First-principles data

Crystal; Symmetry; Theory; ΔEf [eV per atom]; observed
Na2LiAlF6; P-1, #2; r2SCAN+rVV10; -3.4; -
PtGeS; Pca21; r2SCAN+rVV10; -0.7; -
Ra2ZrSe4; I4/mmm, #139; r2SCAN+rVV10; -2.0; -
Zn2GaSbN4; I-4, #82; r2SCAN; -0.2; -
AgSe2; Pnnm, #58; PBEsol; 0.0; -
Th2IrN2; I4/mmm; PBEsol; -1.4; -
SrNiCuSi; R3m, #160; PBEsol; -0.4; -
LuMnFe2Be2; Cmmm, #65; r2SCAN; 0.0; -
K2Na(BF4)3; P2_1, #4; r2SCAN+rVV10; -3.2; -
Mg2IrH4; C2/m, #12; r2SCAN; -0.4; -
TlAsSe2; R-3m; r2SCAN+rVV10; -0.2; -
Ho2O2(CN2); P-3m1, #164; r2SCAN; -2.4; -
NaWO2N; P4mm, #99; r2SCAN; -1.7; -
ThCuSnSb; P4/nmm, #129; r2SCAN; -0.6; -
MgCdSi2As4; Pc, #7; r2SCAN+rVV10; -0.3; -
Nb2OsIrSn2; R3m, #160; LDA; -0.3; -
CaAlSi; P6_3/mmc, #194; r2SCAN+rVV10; -0.4; -
Cs2Nb3Sn5I; P-6m2, #187; PBEsol; -0.3; -
β-MoB2; R-3m; r2SCAN; -0.4; MoB2 (phase not stated): formation enthalpy = -23 kcal/mol (298 K)
Ba2HoTaO6; I4/m; r2SCAN; -3.5; -
LaGeSi; P6_3/mmc, #194; r2SCAN; -0.7; -
NiO2; Pnnm, #58; r2SCAN; -0.8; -
Zr6CoBi2; P-62m, #189; r2SCAN; -0.4; -
Te2SO7; Pmn2_1, #31; r2SCAN+D4; -1.3; -